Simulation summary

Crystal, Case, Theory, Remark, "Infrared intensity (per cell, field normal to the surface) [km/mol]"
α-cristobalite SiO2(101) with 4.9 single silanols per nm², "band of the Si-O stretch of OH bonded to Hf and Si (one mode per cell) at the reacting site after the step O-HfCl3* + H → O-HfCl2* + HCl (earlier: HfCl4 binds at O-H and loses Cl as HCl), 1.6 nm² cell", r2SCAN+rVV10, "not checked against measurements; the product may have lower forms; less sure, as it couples to atoms that were held", 42
Si(100)-2×1 saturated with one NH2 and one H per dimer (NH2 groups aligned on one side of the row), "band of the rock of CH3 bonded to N (mixed with the rock of CH3 bonded to C; rock of CH2 bonded to C and N; the higher in wavenumber of 2 such; 3 modes per cell) at the reacting site after the step N-H* + Hf(NEtMe)4 → N-Hf(NEtMe)3* + HNEtMe, 1.2 nm² cell", r2SCAN+rVV10, not checked against measurements; the product may have lower forms, 9.1